Calculated properties

TiSiO4 (I-4) | vdW-DF-cx (remark: doubtful: it includes the strain energy of another functional's geometry) | energy of mixing from SiO2 and TiO2 in the I-42d structure: 15.22 meV/atom